Simulation summary

Q: What does r2SCAN with HSE06 band edges give for Mn on Hf's site in HfGe2O6 (C2/c) (remark: further charges may be stable)?
A: The zero phonon line (hole capture at charge -1) is 2.99 eV, the relaxation energy (hole capture at charge -1) is 1.12 eV, the mean phonon energy (hole capture at charge -1) is 66 meV, the lower bound on the Huang Rhys factor (hole capture at charge -1) is 16.9, the classical barrier to nonradiative capture (hole capture at charge -1) is 0.79 eV and the emission peak if radiative (hole capture at charge -1) is 1.88 eV.

Task: estimate the r2SCAN with HSE06 band edges result for the V_{Mg} defect in CdMg₂O₃ (P-3m1).
Answer: zero phonon line (electron capture at charge -1) 2.02 eV, relaxation energy (electron capture at charge -1) 1.11 eV, mean phonon energy (electron capture at charge -1) 58 meV, lower bound on the Huang Rhys factor (electron capture at charge -1) 19.1, classical barrier to nonradiative capture (electron capture at charge -1) 0.18 eV and emission peak if radiative (electron capture at charge -1) 0.91 eV

Task: estimate the r2SCAN with HSE06 band edges result for the V_{Si} defect in BaHfO₉Si₃ (P-6c2).
Answer: zero phonon line (electron capture at charge -1) 3.48 eV, relaxation energy (electron capture at charge -1) 1.90 eV, mean phonon energy (electron capture at charge -1) 82 meV, classical barrier to nonradiative capture (electron capture at charge -1) 0.33 eV, emission peak if radiative (electron capture at charge -1) 1.58 eV and emission width at 300 K (electron capture at charge -1) 0.97 eV

Task: estimate the r2SCAN with HSE06 band edges result for Ba vacancy in Ba2P2TeO9 (P-1) (site 2i at 0.37 0.81 0.42).
Answer: zero phonon line (electron capture at charge -1) 3.15 eV, relaxation energy (electron capture at charge -1) 1.39 eV, mean phonon energy (electron capture at charge -1) 70 meV, lower bound on the Huang Rhys factor (electron capture at charge -1) 19.9, classical barrier to nonradiative capture (electron capture at charge -1) 0.56 eV and emission peak if radiative (electron capture at charge -1) 1.77 eV